CuNi3Co4 (space group Pmmm), at 4 GPa
functional: DFT-LDA
longest distance from Cu to its first shell of neighbours: 2.443 Å
change in volume: -1.548 %

Sn7Si5 (space group P3m1), at 0.5 GPa
functional: GFN1-xTB (tight binding)
volume: 28 Å³/atom

Sn8AuCo (space group C222)
functional: DFT (PBE)
lowest optical phonon at the zone centre (negative if imaginary): 42.62 cm⁻¹

tetragonal PbTiO3 (space group P4mm)
functional: DFT-LDA
remark: doubtful: it includes the strain energy of another functional's geometry
energy relative to the Pm-3m structure: 5.63 meV/atom

Sb2V2P3Cl3 (space group Pmm2), at 1 GPa
functional: DFT (PBEsol)
density of states within about 0.2 eV of the Fermi level: 0.695 states/eV per atom
spin polarisation near the Fermi level: 33.55 %
largest spin moment on one atom: 1.628 μB

NiPdCoRu (space group Pmmm)
functional: PET-OMat-S (machine-learned potential)
shear modulus (Hill average): 86.46 GPa
Young's modulus (Hill average): 225.1 GPa
Poisson's ratio (Hill average): 0.302
longitudinal speed of sound in a polycrystal: 5.383 km/s
transverse speed of sound in a polycrystal: 2.867 km/s
elastic Debye temperature: 407.4 K

Ta5W5N12 (space group P321), +3% shear strain between [11-20] and [1-100]
functional: DFT (PBEsol)
calculated band gap: 0.0 eV

Ca4HfO6 (space group R-3c)
functional: SevenNet-0 (machine-learned potential)
elastic constant C44: 41.58 GPa
Poisson's ratio (Hill average): 0.310
longitudinal speed of sound in a polycrystal: 5.389 km/s
transverse speed of sound in a polycrystal: 2.827 km/s
elastic Debye temperature: 390.5 K

WSeTe, nanosheet, +0.5% uniaxial strain along a shortest lattice vector
functional: DFT (PBEsol)
lattice constant a: 3.397 Å
lattice constant b: 5.824 Å
mean distance to the nearest neighbour: 2.583 Å
height between the outermost atoms: 3.764 Å
shortest distance from W to its first shell of neighbours: 2.521 Å
longest distance from W to its first shell of neighbours: 2.714 Å

TaY2SbO8 (space group Cm)
functional: optB88-vdW
remark: doubtful
mean electron mass: 1.53 m_e

ZrSi3C2Ge2 (space group P3m1)
functional: DFT-LDA
energy of formation: 0.1 eV/atom

Nb2LiNaO6 (space group R3), -0.8% uniaxial strain along [0001]
functional: HSE06@PBE
calculated band gap: 5.2 eV

Mn2YGeC (space group Cmcm), spins alternating (100) planes
functional: optB86b-vdW
net moment: 0.0 μB/atom

delta-WN (space group P-6m2), -1.5% biaxial strain in the (0001) plane
functional: DFT-LDA
density of states within about 0.2 eV of the Fermi level: 0.479 states/eV per atom
mean Fermi velocity: 7.533 10⁵ m/s
energy relative to the unstrained cell: 9.189 meV/atom
mean in-plane stress, positive in tension: -10.35 GPa

Mo3WNb2 (space group Cmm2)
functional: DFT (PBE)
density of states within about 0.2 eV of the Fermi level: 0.543 states/eV per atom

TiHfGaCuO6 (space group R3)
functional: SevenNet-l3i5 (machine-learned potential)
elastic constant C44: 19.84 GPa
Poisson's ratio (Hill average): 0.390
longitudinal speed of sound in a polycrystal: 5.316 km/s
transverse speed of sound in a polycrystal: 2.260 km/s
elastic Debye temperature: 342.0 K

MoWN2 (space group P3m1), -0.8% biaxial strain in the (0001) plane
functional: DFT-LDA
density of states within about 0.2 eV of the Fermi level: 0.356 states/eV per atom

Co4NbTa (space group R-3m)
functional: PET-OMat-S (machine-learned potential)
lowest optical phonon at the zone centre (negative if imaginary): 10.65 cm⁻¹

LuY3O6 (space group R3), +2.4% biaxial strain in the (0001) plane
functional: DFT (PBE)
hole mass (harmonic mean over directions): 1.337 m_e
mean in-plane stress, positive in tension: 6.884 GPa

NiPt2Fe2 (space group I4mm)
functional: DFT (PBE)
remark: doubtful: it includes the strain energy of another functional's geometry
energy of formation: -0.1 eV/atom

C, nanosheet, +1% uniaxial strain in its plane, at right angles to a shortest lattice vector
functional: DFT (PBEsol)
remark: doubtful: the k-mesh, or the interpolation on it, may be too coarse; without LO-TO splitting
top optical phonon: 1565 cm-1

Ta3ZrSi4 (space group Pmm2)
functional: DFT (PBE)
density: 9.323 g/cm³
mean distance to the nearest neighbour: 2.660 Å
lattice constant a: 3.439 Å
lattice constant b: 7.896 Å
lattice constant c: 4.896 Å
mean distance from the Zr site to its 10 nearest neighbours: 2.844 Å

LiMnO2 (space group Pmmn), +0.5% biaxial strain in the (010) plane
functional: PET-OMat-S+D3(BJ) (machine-learned potential)
energy relative to the unstrained cell: 0.417 meV/atom
mean in-plane stress, positive in tension: 1.364 GPa

SiGe (space group Pmma), -3% biaxial strain in the (010) plane, other dimensions held
functional: AM05
energy relative to the unstrained cell: 25.81 meV/atom
mean in-plane stress, positive in tension: -6.754 GPa

t-Se
functional: PBE+D3(BJ)
shear modulus (Hill average): 19.53 GPa
Young's modulus (Hill average): 47.55 GPa
Poisson's ratio (Hill average): 0.217
measured: shear modulus = 9.2 GPa (hexagonal, 300 K, Voigt-Reuss-Hill average of measured single-crystal constants), Young's modulus = 23.4 GPa (trigonal, isotropic value calculated from elastic data), Poisson's ratio = 0.27

HfCe2O6 (space group P-3m1)
functional: DFT (PBEsol)
calculated band gap: 1.7 eV

CdHgBe3Se5 (space group Imm2)
functional: vdW-DF2
hole mass (harmonic mean over directions): 0.325 m_e

GeSc2S2Te2 (space group R3m)
functional: rVV10
hole mass (harmonic mean over directions): 0.294 m_e

ScCsTl2F6 (space group I4/m)
functional: LAK
calculated smallest direct gap: 4.539 eV

Al6CuNi3Co2 (space group Cm), -3% uniaxial strain along [001]
functional: DFT (PBE)
lattice constant a: 12.02 Å
lattice constant b: 4.151 Å
lattice constant c: 6.862 Å
density: 5.997 g/cm³
mean distance to the nearest neighbour: 2.441 Å
shortest distance from Cu to its first shell of neighbours: 2.460 Å

Zn5Mg3Te8 (space group Pm)
functional: DFT (r2SCAN)
density: 4.845 g/cm³
mean distance to the nearest neighbour: 2.676 Å
lattice constant a: 6.242 Å
lattice constant b: 4.404 Å
lattice constant c: 17.71 Å
β of the conventional cell: 90.00 °

V2TaCN2 (space group Amm2)
functional: DFT (PBE)
density of states within about 0.2 eV of the Fermi level: 0.609 states/eV per atom